Computed values

| formula | case | method | remark | lg of the hydroxylated SiGe/SiO2 uptake rate ratio at 250 °C | lg of the hydroxylated SiGe/SiO2 uptake rate ratio at 400 °C | lg of the hydroxylated SiGe/SiO2 uptake rate ratio at 550 °C |
|---|---|---|---|---|---|---|
| Si0.5Ge0.5(100), with OH on each dimer's Si and H on its Ge, on alternate sides of the row versus amorphous SiO2 with 4.1 OH per nm² | initial uptake of MoOCl4 with no inhibitor, under 10 Pa of precursor | transition-state theory on rev-vdW-DF2//r2SCAN+rVV10 (no better than guessing on published processes) | this method missed its lab check on sticking probabilities; first steps on ideal surfaces, not a film's selectivity; one patch of a glass that a learned potential made; the slab has a lower form; this approach missed its lab check on selectivity | 2.3 | 2.8 | 2.9 |